DFT results

[r²SCAN ΔSCF on r²SCAN+rVV10 geometries] hydroxylated monoclinic HfO2(-111), with 2.3 terminal OH and 2.3 bridging OH per nm², C atom (in C9H16HfN2; bonded to 3 H and N; one of 3 alike) of the adsorbed product of the step O-Hf(C5H5)(NMe2)2* + O → O-Hf(C5H5)(NMe2)(NMeCH2)* + OH (earlier: HfCp(NMe2)3 binds at O-H and loses NMe2 as HNMe2), coverage 0.76 per nm² (remark: its lab check passed, but had no case like this; the product may have lower forms): C 1s BE (vs. E_vac of the adsorbate-free surface, one-point calibration to experiment) = 290.30 eV
[r²SCAN ΔSCF on r²SCAN+rVV10 geometries] amorphous Al2O3 with 7.2 OH per nm², C atom (bonded to 2 H, N and C; one of 4 alike) of intact adsorbed SiH2(NEt2)2, coverage 0.45 per nm² (remark: its lab check passed, but had no case like this; one small patch, and a learned potential made the glass; the surface is metastable, as it has a lower form): C 1s BE (vs. E_vac of the adsorbate-free surface, one-point calibration to experiment) = 291.06 eV